DFT results

formula; system; method; remark; result
unsupported 6-cation-layer ZrO2 (-111) slab cleaved from the monoclinic P21/c phase; unpassivated slab, 1 substitutional La at Zr and 1 substitutional F at O per 44 Å² in-plane cell, dopants in the second cation plane from the surface; r²SCAN+rVV10; not checked against measurements; "mean change on doping in the bond vectors of cation layer 1 (counted from the face near the dopants) 0.10 Å; mean change on doping in the bond vectors of cation layer 2 (counted from the face near the dopants) 0.25 Å; mean change on doping in the bond vectors of cation layer 3 (counted from the face near the dopants) 0.10 Å; mean change on doping in the bond vectors of cation layer 4 (counted from the face near the dopants) 0.03 Å; mean change on doping in the bond vectors of cation layer 5 (counted from the face near the dopants) 0.01 Å; mean change on doping in the bond vectors of cation layer 6 (counted from the face near the dopants) 0.01 Å"
freestanding (111)-oriented HfO2 thin film 6 cation layers thick, cut from the ferroelectric orthorhombic Pca2_1 phase; polar axis along c, 1×2 supercell (90 Å²) with 2 OH⁻ adsorbed on the positive surface and 2 H⁺ on the negative, 1 Si substituting for Hf in the negative surface's outermost cation layer; r²SCAN+rVV10; not checked against measurements; "mean change on doping in the bond vectors of cation layer 1 (counted from the polarization's positive face) 0.00 Å; mean change on doping in the bond vectors of cation layer 2 (counted from the polarization's positive face) 0.00 Å; mean change on doping in the bond vectors of cation layer 3 (counted from the polarization's positive face) 0.01 Å; mean change on doping in the bond vectors of cation layer 4 (counted from the polarization's positive face) 0.02 Å; mean change on doping in the bond vectors of cation layer 5 (counted from the polarization's positive face) 0.10 Å; mean change on doping in the bond vectors of cation layer 6 (counted from the polarization's positive face) 0.29 Å"